DFT results

According to DFT (PBEsol), the band of the Si-O stretch of O bonded to Ru and Si (one mode per cell) at the reacting site after the step O-Ru(C5H5)* + H2O + H2O → O-Ru(OH)* + CpH + H2O (earlier: RuCp2 binds at O-H and loses Cp as CpH) on α-cristobalite SiO₂(101) with a single-silanol density of 4.9 nm⁻² (1.6 nm² cell) (remark: not checked against measurements; the product may have lower forms) has an integrated IR absorption intensity per cell, polarised along the surface normal of 210 km/mol.
According to r2SCAN+rVV10, the band of the Al-N stretch of NH2 bonded to Al (one mode per cell) on (NH₂ + H)/AlN(10-10) at full coverage (one NH₂ atop each surface Al, one H atop each surface N) (0.9 nm² cell) (remark: not checked against measurements) has an integrated IR absorption intensity per cell, polarised along the surface normal of 140 km/mol.
According to rev-vdW-DF2, the band of the Si-Cl stretch of Cl bonded to Si (one mode per cell) at the reacting site before the step Cl* + H* → HCl(g) (at neighbouring atoms of two dimers in one row (Si-Cl and C-H)) on otherwise bare Si(001)-2×1 (2.4 nm² cell) (remark: not checked against measurements) has an integrated IR absorption intensity per cell, polarised along the surface normal of 27 km/mol.
According to rev-vdW-DF2, the band of the bend of CH bonded to two C and Ru (mixed with the C-C stretch of CH bonded to two C and Ru; the 2nd highest in wavenumber of 4 such; 2 modes per cell) at the reacting site after the step N-H* + RuCp2 → N-Ru(C5H5)* + CpH on β-Si₃N₄(0001) with 6.0 NH₂/nm² and 6.0 NH/nm² (1.5 nm² cell) (remark: not checked against measurements; the product may have lower forms) has an integrated IR absorption intensity per cell, polarised along the surface normal of 0.2 km/mol.